Formula; Symmetry; System; Method; Remark; Result
amorphous In-Zn-O with In:Zn = 5:1; -; O atom (bonded to 4 In at 2.09 to 2.51 Å), pristine structure from quench run 6; DFT-r2SCAN; "such values missed their lab check; a learned potential made the glass"; "quadrupole coupling C_Q of ¹⁷O -3.16 MHz; field-gradient asymmetry η 0.33"
hexagonal La2O3; No. 164; Hf_La–Hf_La center, charge +1, spin 1/2, about C1 symmetry, nucleus: La with 7 O at 2.39 to 2.63 Å, 4.01 Å from the atom with the most spin; DFT-HSE06; this charge is never the stable one; "net spin on the atom (in its Voronoi cell) 0.005 electrons; net d spin on the atom (in its PAW sphere) 0.003 electrons; net f spin on the atom (in its PAW sphere) 0.001 electrons"
conversion of Si3H8* and I* to SiH3SiH2SiH2* and HI* on the Si-terminated (210) facet of HfSi (unit cell with b < c < a); -; -; harmonic transition-state theory on rev-vdW-DF2; "this method missed its lab check on barriers; an adsorbate has partly split"; "log10 of the forward rate constant in s⁻¹ (200 °C, per site at unit coverages) 1.1; log10 of the forward rate constant in s⁻¹ (300 °C, per site at unit coverages) 3.2; log10 of the forward rate constant in s⁻¹ (400 °C, per site at unit coverages) 4.7; log10 of the backward rate constant in s⁻¹ (300 °C, per site at unit coverages) 12.3"
amorphous mixed oxide of indium, gallium and zinc in the atomic proportions 2:1:1; -; "O atom (bonded to 3 In and 1 Zn; 2.39 Å from the defect) at an O vacancy (charge 0; the missing O was bonded to 3 In and 1 Zn; nearest metals Zn at 1.5 Å, In at 2.1 Å, In at 2.1 Å, In at 2.6 Å and In at 3.5 Å)"; DFT-r2SCAN; "not checked against measurements; a learned potential made the glass; it may ionize in a larger cell; with the core hole its sign may differ"; "initial-state O 1s binding-energy shift (relative to its element's mean in the defect-free film) 0.48 eV; initial-state O 1s binding-energy shift (relative to the same atom without the defect) 0.21 eV"
zinc blende AlP; -; Pd_Al, μ_i = μ_i(pure element) for every species; DFT-HSE06; "a hybrid suits this metal reservoir poorly; not checked against measurements"; "formation energy with Fermi level in mid gap 2.80 eV; most stable charge with Fermi level in mid gap -1 e; formation energy with Fermi level at valence band top (charge +1) 2.33 eV; formation energy with Fermi level at valence band top (charge 0) 2.87 eV; formation energy with Fermi level at valence band top (charge -1) 3.95 eV; formation energy with Fermi level at valence band top (charge -2) 5.93 eV"
PtS2 layer stacked antiparallel on GaS and sliding from the AbbA BaC to the AbbA CbA configuration; -; stacking listed bottom to top, anions in uppercase, layers strained to a common in-plane lattice constant; rev-vdW-DF2; "not checked against measurements; this method probably binds layers somewhat too strongly"; "interlayer binding energy (in AbbA CbA stacking) 17.77 meV/Å²; sliding barrier (out of AbbA CbA stacking) 21.63 meV per unit cell; sliding barrier per area (out of AbbA CbA stacking) 1.956 meV/Å²; sliding barrier (out of AbbA BaC stacking) 12.31 meV per unit cell"
Si(100)-2×1 fully terminated by H–Si–Si–H dimers; -; reaction Si-H* + Ga(NMe2)3 → Si-Ga(NMe2)2* + HNMe2 (ligand exchange on a hydrogen-ended surface), in-plane supercell area of 1.18 nm²; transition-state theory on HSE06-D3(BJ)//r2SCAN+rVV10; not checked against measurements; "log10 of the rate constant of crossing the barrier in s⁻¹ (from the adsorbed state, 100 °C) 4.7; log10 of the rate constant of crossing the barrier in s⁻¹ (from the adsorbed state, 200 °C) 6.5; log10 of the rate constant of crossing the barrier in s⁻¹ (from the adsorbed state, 300 °C) 7.7; log10 of the rate constant of crossing the barrier in s⁻¹ (from the adsorbed state, 400 °C) 8.5"
amorphous mixed oxide of indium, gallium and zinc in the atomic proportions 4:2:3; -; "O atom (bonded to 3 In and 1 Zn; 3.71 Å from the defect) at an O vacancy with one H 2.2 Å away (charge -1; as H on metal; the missing O was bonded to 1 In, 1 Ga and 2 Zn; the metals nearest to the vacant site are Zn at 1.4 Å, Ga at 1.5 Å, Zn at 2.0 Å, In at 2.4 Å and Zn at 3.4 Å)"; LAK on r2SCAN geometries; "such values missed their lab check; a learned potential made the glass; it may ionize in a larger cell; metals trap two of the electrons, and in HSE06 such forms are almost never as stable as charge +1; the sign means little, as η is near 1"; quadrupole coupling C_Q of ¹⁷O -1.01 MHz
cubic Ag; No. 225; self-supporting film (orientation (111), thickness 1.19 nm), 5-atomic-layer slab, ordered N adsorption on the top side at a coverage of 6.9 × 10¹⁴ atoms/cm², conduction along [10-1] at 300 K; RPBE on rescaled r2SCAN geometries; "not checked against measurements; functionals differ widely on its moments"; "ballistic conductance per width (Fermi level shifted by -0.2 eV) 8.14 G₀/nm; ballistic conductance per width (Fermi level shifted by -0.1 eV) 7.78 G₀/nm; ballistic conductance per width (Fermi level shifted by +0.1 eV) 8.16 G₀/nm; ballistic conductance per width (Fermi level shifted by +0.2 eV) 8.33 G₀/nm"
monoclinic ZrO2; P21/c; C on O's site next to Mg on Zr's site, charge +1, spin 1/2, on the O site with 3 Zr at a mean 2.09 Å, about C1 symmetry, nucleus: O with 4 Zr at 2.14 to 2.33 Å, 2.62 Å from the atom with the most spin; DFT-HSE06; this charge is never the stable one; "principal ¹⁷O hyperfine value (smallest in size) -7.02 MHz; principal ¹⁷O hyperfine value (middle in size) -7.17 MHz; principal ¹⁷O hyperfine value (largest in size) -13.0 MHz; core-polarization part of the isotropic ¹⁷O hyperfine coupling 1.11 MHz"
3C-SiC; -; Ru_Si, 3C polytype, charge +1, spin 1/2, about D2d symmetry, nucleus: C with 4 Si at 1.88 to 1.89 Å, 3.63 Å from the atom with the most spin, mean of 4 alike; DFT-HSE06; -; "isotropic ¹³C hyperfine coupling a 2.21 MHz; axial ¹³C hyperfine coupling b (A∥ = a + 2b) 0.81 MHz; net spin on the atom (in its Voronoi cell) 0.004 electrons; net p spin on the atom (in its PAW sphere) 0.003 electrons"
cubic NiAl; No. 221; Sb_Al; PBEsol on r2SCAN geometries; not checked against measurements; solution energy (against bulk Sb and bulk Al) 1.88 eV
cubic BN; No. 216; Cr_B, charge 0, spin 3/2, about C2v symmetry, nucleus: N with 3 B at 1.49 to 1.53 Å and 1 Cr at 1.81 Å, 1.81 Å from the atom with the most spin, mean of 2 alike; DD-PBE0 on HSE06 geometries; -; "isotropic ¹⁴N hyperfine coupling a -1.41 MHz; axial ¹⁴N hyperfine coupling b (A∥ = a + 2b) 1.11 MHz; quadrupole coupling eQVzz/h of ¹⁴N -2.52 MHz; net spin on the atom (in its Voronoi cell) 0.053 electrons"
bare Ru(0001); -; "band of the C-H stretch of CH3 bonded to N (the highest in wavenumber of 4 such; 2 modes per cell) at the reacting site after the step Ti(NMe2)4 → Ti(NMe2)3* + NMe2*, 1.0 nm² cell"; DFT-PBEsol; "not checked against measurements; the product may have lower forms"; infrared intensity (per cell, field normal to the surface) 0.8 km/mol
polar o-phase Hf0.5Zr0.5O2 (Pca21, No. 29) with anion-site fractions of 1.56% N and 1.56% F; -; zero stress, single Hf16Zr16O62NF SQS cell, homogeneous polarization switching with polar and spacer layers interchanged; DFT (LDA); not checked against measurements; "energy of the reversed state relative to the start, with the dopants left in place 26.8 meV per formula unit; spontaneous polarization (half the charge switched along c) 55.7 μC/cm²"
one excess Ir atom in hydrogenated a-SiCN at 21 at.% H; -; mean of per-cell minimum-energy sites; DD-PBE0 on r2SCAN geometries; "not checked against measurements; the glass is a bond-switching model; the guest binds to a flaw of the glass in some cells; an electronic state is unsure"; "transition level above valence band (+3/+2) 0.57 eV; transition level above valence band (+2/+1) 0.63 eV"
the reactant complex of the gas-phase ligand exchange BH(CH3)2 + BH3 → BH2CH3 + BH2CH3; -; singlet; PW6B95-D3(BJ)//ωB97X-D3(BJ); not checked against measurements; enthalpy at 298 K relative to the separated reactants -148.8 kJ/mol
rhombohedral ZnInGaO4; No. 160; Ta_In, ordered approximant, net defect charge +2 e, 1×10²⁶ defects/m³, e-ph scattering omitted; HSE06 (partly with r2SCAN force constants) + T-matrix and Boltzmann transport; "the same calculation in r2SCAN missed its lab check on dopants that give free carriers; the defect's scattering is probably a little low; the real, disordered material conducts heat much less well"; "mean phonon-defect scattering rate (1 THz) 0.35 ns⁻¹; mean phonon-defect scattering rate (1.5 THz) 3.0 ns⁻¹; mean phonon-defect scattering rate (2 THz) 51 ns⁻¹"
amorphous mixed oxide of indium, gallium and zinc in the atomic proportions 3:1:1; -; O atom (bonded to 1 In, 1 Ga and 1 Zn at 1.82 to 2.16 Å), pristine structure from quench run 5; HSE06 on r2SCAN geometries; "such values missed their lab check; a learned potential made the glass; the sign means little, as η is near 1"; quadrupole coupling C_Q of ¹⁷O 5.60 MHz
one Pb atom on suspended single-layer 1H-WSe2 with one O substituting for Se on the upper side; -; -; rev-vdW-DF2 on r2SCAN+rVV10 geometries; the same calculation in r2SCAN+rVV10 missed its lab check; "binding energy (at its deepest site, against the free atom, positive if bound) 1.11 eV; energy relative to the free atom (at the transition state for passing through) 4.66 eV; energy relative to an adatom on the pristine sheet (at its deepest site) -0.17 eV; energy relative to an adatom on the pristine sheet (at the transition state for passing through) 5.60 eV"
Ti2AlN; P63/mmc; Ta migration by the vacancy mechanism, on Al's site, paired with a vacancy of Al; optB86b-vdW on r2SCAN geometries; not checked against measurements; solute-vacancy binding energy (positive if they attract) 0.01 eV
zinc blende SiGe; -; Co_i, an ordered alloy, charge 0, spin 3/2, about Td symmetry, nucleus: Si with 4 Ge at 2.41 to 2.44 Å and 1 Co at 2.44 Å, 2.44 Å from the atom with the most spin, mean of 4 alike; DFT-HSE06; the isotropic part lacks core polarization; "principal ²⁹Si hyperfine value (smallest in size) -10.3 MHz; principal ²⁹Si hyperfine value (middle in size) -11.4 MHz; principal ²⁹Si hyperfine value (largest in size) -11.4 MHz"
Rh(hfac)(CO)2 adsorbed on Rh(111) precovered with 15.9 Zn per nm²; -; 1.57 nm² cell, hfac: hexafluoroacetylacetonate; rev-vdW-DF2; -; "shortest bond from adsorbate Rh to surface Zn 2.76 Å; shortest bond from adsorbate O to surface Zn 2.03 Å; shortest bond from adsorbate C to surface Zn 2.20 Å; Rh-C bond length within the adsorbate 1.86 Å; longest C-O bond length within the adsorbate 1.42 Å; longest Rh-O bond length within the adsorbate 2.09 Å"
Si–N bond cleavage in Si(NHSiH3)(NH2)2-NH2 (a silicon nitride cluster model) by OH⁻ with N(CH3)4⁺ in aqueous solution; -; 3 additional explicit water molecules, 1 M preassociated etchant, associative pathway; ωB97M-V/SMD//B3LYP-D4; "this method missed its lab check; the change with temperature is unreliable; ωB97M-V's Si-N barriers are far below those from measured etch rates"; "Gibbs energy barrier at 80 °C (largest rise from the reactants or any minimum reached first) 79.0 kJ/mol; log10 of the Eyring rate per bond in s⁻¹ (80 °C, 1 mol/L of preassociated etchant) 1.2"
amorphous mixed oxide of indium, gallium and zinc in the atomic proportions 10:1:1; -; "O atom (bonded to 4 In; 3.81 Å from the defect) at two interstitial H from a split H2 (charge 0; as one H on metal and a hydroxyl; the metals nearest to either H are In at 1.9 Å, In at 2.0 Å, In at 2.5 Å, In at 2.6 Å and In at 2.7 Å)"; DFT-r2SCAN; "not checked against measurements; a learned potential made the glass; with the core hole its sign may differ"; "initial-state O 1s binding-energy shift (relative to its element's mean in the defect-free film) 0.17 eV; initial-state O 1s binding-energy shift (relative to the same atom without the defect) 0.23 eV"
NbN; P-6m2; Os on N's site; PBEsol on r2SCAN geometries; "not checked against measurements; may not be converged with the cell's size"; solution energy (against bulk Os and N2) 11.13 eV
amorphous H12Si108 (a-Si:H, 10 at.% H); -; reaction Si-H + H2S → Si-SH + H2 of one molecule with one Si-H bond, at one 1.49 Å bond picked as typical, with the attacked Si bonded to 1 H and 3 Si, and the leaving H to 1 Si, in the product; r2SCAN+rVV10; a learned potential made the glass; distance from the attacked Si to the molecule's S 2.12 Å
bare Cu(110) substrate; -; ordered monolayer of the thiol C8H18S (R-SH → RS* + ½ H2, R = octyl), areal density 3.72 nm⁻², 1-molecule supercell; rev-vdW-DF2; not checked against measurements; work function of the uncoated surface 4.73 eV
third transition state of the Si-O bond rupture mechanism in the wet etching of SiO2 by aqueous HF2⁻ (cluster model Si(OSiH3)F2-OSiH3); -; "1 further explicit water, etchant at 1 mol/L, associative path; at this point: Si-O breaks and 2 H transfers"; B3LYP-D4/C-PCM; -; "Si-O distance (bond to the leaving group) 2.140 Å; magnitude of the imaginary frequency 165 cm-1"
tetragonal TiTaN2; No. 141; oxygen hopping between interstitial positions, kick-out path with O replacing lattice N, fastest axis [001]; RPBE + harmonic transition-state theory on rescaled r2SCAN geometries and vibrations; "not checked against measurements; the real crystal is probably full of vacancies, unlike this ideal one; one saddle of the network is mostly a move of host atoms, with an assumed prefactor; most of the impurity would be trapped at vacancies, so a measured diffusivity would be lower"; "log10 of the diffusivity in m²/s (100 °C) -22.4; log10 of the diffusivity in m²/s (400 °C) -15.3; log10 of the diffusivity in m²/s (800 °C) -12.0; activation energy of diffusion (Arrhenius slope at 400 °C) 1.18 eV; log10 of the diffusion prefactor D0 in m²/s (400 °C) -6.5"
monoclinic HfO2; P21/c; Ba on Hf's site next to F on O's site, charge 0, spin 1/2, on the O site with 3 Hf at a mean 2.08 Å, about C1 symmetry, nucleus: Ba with 1 F at 2.40 Å and 7 O at 2.40 to 3.25 Å, part of the defect, 4.43 Å from the atom with the most spin; DFT-HSE06; this charge is never the stable one; "quadrupole coupling eQVzz/h of ¹³⁷Ba -114 MHz; field-gradient asymmetry η 0.54; net spin on the atom (in its Voronoi cell) 0.023 electrons; net s spin on the atom (in its PAW sphere) 0.002 electrons; net p spin on the atom (in its PAW sphere) 0.015 electrons; net d spin on the atom (in its PAW sphere) 0.009 electrons"
amorphous In-Ga oxide (In:Ga = 2:1); -; "O atom (bonded to 4 In; 3.97 Å from the defect) at interstitial H (charge +1; as a hydroxyl; nearest metals Ga at 2.5 Å, In at 2.7 Å, In at 2.8 Å, Ga at 3.1 Å and In at 3.1 Å)"; HSE06 on r2SCAN geometries; "such values missed their lab check; a learned potential made the glass; includes a lasting rearrangement of the glass"; quadrupole coupling C_Q of ¹⁷O -3.78 MHz